Simulation summary

- C$_{15}$H$_{12}$ClNO$_{2}$ (C2, #5): r2SCAN with spin–orbit coupling spin splitting ΔE$_{VB}$ 0.00 meV, conduction-band spin splitting Δ$_{c}$ 0.00 meV